Computed values

With RPBE, we obtain for an antifluorite magnesium stannide(111) slab (Fm-3m) a ΔE_H (RPBE) of 0.83 eV, a ΔE_S (RPBE) of -0.58 eV and a RPBE adsorption energy difference E_ads(H) − E_ads(S) of 1.41 eV.
Calculations on a Ta2ReAu(001) slab (P4/nmm) (slab: large) with RPBE yield a ΔE_H (RPBE) of 0.05 eV.
Calculations on a Ni4Pt5(11-3) slab (C2/m) with RPBE yield a ΔE_H (RPBE) of -0.36 eV, an E_ads of OH (RPBE) of 0.39 eV and a H adsorption energy minus OH adsorption energy (RPBE) of -0.75 eV.
Calculations on a ScHf2Ti6N9(11-26) slab (R-3) with RPBE yield a ΔE_H (RPBE) of -0.25 eV.
Calculations on a TaNi2Cu(112) slab (I4/mmm) with RPBE yield a ΔE_H (RPBE) of -0.68 eV, an E_ads of OH (RPBE) of -1.25 eV and a H adsorption energy minus OH adsorption energy (RPBE) of 0.57 eV.
Calculations on an ordered NiGa0.5Al0.5(110) slab (Fm-3m) with RPBE yield a ΔE_H (RPBE) of -0.16 eV, an E_ads of CH3 (RPBE) of 1.01 eV and a H adsorption energy minus CH3 adsorption energy (RPBE) of -1.17 eV.
With RPBE, we obtain for a MgPd5Te(001) slab (P4/mmm) (remark: relaxed again to a volume 8% larger than its try's) a ΔE_H (RPBE) of -0.60 eV.
With RPBE, we obtain for a Zr4Pt13Au3(001) slab (C2/m) a ΔE_H (RPBE) of -0.18 eV, an E_ads of OH (RPBE) of 0.95 eV and a H adsorption energy minus OH adsorption energy (RPBE) of -1.13 eV.